Q: What does HSE06 + SOC give for the junction between CdZnO (Cd fraction 0.125) and ZnO (substrate: Cd0.125Zn0.875O(0001)) (remark: this method failed a lab check: barrier for holes)?
A: The valence band offset Ev(Cd0.125Zn0.875O) − Ev(ZnO) is 0.078 eV.

Task: estimate the HSE06 + SOC result for Hg0.0625Mg0.9375S/ZnS0.1875Se0.8125 on GaAs(001).
Answer: conduction band offset Ec(ZnS0.1875Se0.8125) − Ec(Hg0.0625Mg0.9375S) -0.122 eV, valence band offset Ev(Hg0.0625Mg0.9375S) − Ev(ZnS0.1875Se0.8125) -1.289 eV, calculated band gap Eg of Hg0.0625Mg0.9375S 3.809 eV and calculated band gap Eg of ZnS0.1875Se0.8125 2.399 eV

Q: What does r2SCAN meta-GGA give for a largely disordered LuRe/a-HfO2 gate stack, with 4.5 O/nm² at the interface (remark: a learned potential made the glass; this method failed its lab check)?
A: The effective metal work function is 3.372 eV.

Q: What does r2SCAN+rVV10 give for a Pmmn Cu3Sn(001)/F-43m BeTe(100) stack?
A: The shortest nearest-neighbour distance across the interface is 2.20 Å and the interface dipole (ID) is -0.65 eV.

Task: estimate the r2SCAN with HSE06 band edges result for LaSe on diamond(110) (remark: this method failed its lab check).
Answer: n-type barrier height 3.80 eV and p-type barrier height 1.50 eV

Task: estimate the r2SCAN+rVV10 result for Mg(0001) on Ti-ended Ti2SnC(0001) (211 MAX structure).
Answer: interfacial work of separation 2.61 J/m2, work of adhesion (capped at twice the metal surface energy) 1.33 J/m2, contact angle (CA) 0 degrees and film–substrate separation 2.62 Å

Task: estimate the r2SCAN+rVV10 result for Fm-3m MgO(100) on Fm-3m NiO(100).
Answer: interfacial work of separation 2.64 J/m2, shortest nearest-neighbour distance across the interface 2.09 Å and interface dipole (ID) -1.01 eV

Task: estimate the r2SCAN with HSE06 band edges result for a crystalline AgW/a-Al2O3 gate stack, with 2 O/nm² at the interface (remark: a learned potential made the glass; doubtful).
Answer: p-type barrier height 3.93 eV

Q: What does r2SCAN meta-GGA give for β-Ga2O3(-201) with a ScRu overlayer?
A: The interfacial energy γ is -2.05 J/m2.

Task: estimate the r2SCAN+rVV10 result for a Fm-3m TaC(100)/P31c Si3N4(10-10) stack.
Answer: shortest nearest-neighbour distance across the interface 1.82 Å and interface dipole (ID) -0.30 eV

Q: What does r2SCAN+rVV10 with HSE06 band edges give for R-3 Y6WO12(10-11) on C2/m Zn2V2O7(021)?
A: The valence band offset Ev(Y6WO12) − Ev(Zn2V2O7) is 0.52 eV and the conduction band offset Ec(Y6WO12) − Ec(Zn2V2O7) is 1.48 eV.

Q: What does r2SCAN meta-GGA give for interfacial antimony impurity on silicon lattice sites, Sc3Si5(11-20) on Si(001) (1.12·10¹⁴ at./cm²) (remark: an idealized interface; this method failed its lab check)?
A: The E_seg (from bulk Si) is -1.38 eV, the segregation energy E_seg from the Sc3Si5 interior is -0.48 eV and the partition energy in Sc3Si5 relative to Si is -0.90 eV.

Task: estimate the r2SCAN+rVV10 result for Sn(100) on Mo2N(100) (anti-anatase structure).
Answer: interfacial work of separation 2.10 J/m2, contact angle (CA) 0 degrees and film–substrate separation 2.39 Å

Task: estimate the r2SCAN+rVV10 result for a Pbam PbZrO3(001) (distorted by relaxation)/I41/amd Mo2N(001) stack (remark: carriers leaked into the film; this method missed its lab check).
Answer: ion-clamped dielectric constant of the film perpendicular to its plane 5.73

Q: What does HSE06 + SOC give for the junction between MgTe and ZnCdTe (Zn fraction 0.0625) (substrate: CdTe(001))?
A: The conduction band offset Ec(Zn0.0625Cd0.9375Te) − Ec(MgTe) is -0.980 eV, the valence band offset Ev(MgTe) − Ev(Zn0.0625Cd0.9375Te) is -0.686 eV, the calculated band gap Eg of MgTe is 2.935 eV and the calculated band gap Eg of Zn0.0625Cd0.9375Te is 1.268 eV.

Task: estimate the HSE06 hybrid DFT result for a P-4m2 InGaP2(112) [zincblende (110)]/P-4m2 Si3Ge(112) [diamond structure (110)] junction (remark: not checked against measurements).
Answer: valence band offset Ev(InGaP2) − Ev(Si3Ge) -0.46 eV and conduction band offset Ec(InGaP2) − Ec(Si3Ge) 0.50 eV

Task: estimate the r2SCAN+rVV10 result for a P63/mcm Ti5Si3(10-10)/I41/amd In2S3(001) stack.
Answer: shortest nearest-neighbour distance across the interface 2.33 Å and interface dipole (ID) -1.14 eV

Q: What does r2SCAN+rVV10 with HSE06 band edges give for a Pnma LaCrO3(100)/Fddd Ag2SO4(011) junction?
A: The valence band offset Ev(LaCrO3) − Ev(Ag2SO4) is 1.18 eV and the conduction band offset Ec(LaCrO3) − Ec(Ag2SO4) is 2.42 eV.

Q: What does r2SCAN+rVV10 give for the Ag(111)–scheelite-structured SrMoO4(001) interface?
A: The film–substrate separation is 2.44 Å.

Task: estimate the r2SCAN with HSE06 band edges result for Ga2AsP(110) with a Tl overlayer (remark: this method failed a lab check: a barrier's change between two contacts on one III–V crystal; this method failed a lab check: a barrier's change between two nitrides or other such compounds on Si or Ge).
Answer: n-type barrier height 1.17 eV and p-type barrier height 0.64 eV

Task: estimate the r2SCAN+rVV10 with HSE06 band edges result for a Pn-3m SiC2N4(100)/Pmn21 AgCd2GaS4(100) junction.
Answer: valence band offset Ev(SiC2N4) − Ev(AgCd2GaS4) -1.01 eV and conduction band offset Ec(SiC2N4) − Ec(AgCd2GaS4) 2.33 eV

Task: estimate the r2SCAN+rVV10 with HSE06 band edges result for a R-3m KPrS2(0001)/R3m MoS2(0001) junction (remark: 4f levels left out).
Answer: valence band offset Ev(KPrS2) − Ev(MoS2) 0.82 eV and conduction band offset Ec(KPrS2) − Ec(MoS2) 2.49 eV

Q: What does r2SCAN+rVV10 give for Ia-3 Dy2O3(110) on F-43m InP(110)?
A: The interfacial work of separation is 0.76 J/m2, the shortest nearest-neighbour distance across the interface is 2.15 Å and the interface dipole (ID) is -1.72 eV.

Q: What does r2SCAN with HSE06 band edges give for a largely disordered LaW/a-HfSiO4 gate stack (remark: a learned potential made the glass; doubtful)?
A: The p-type barrier height is 5.09 eV.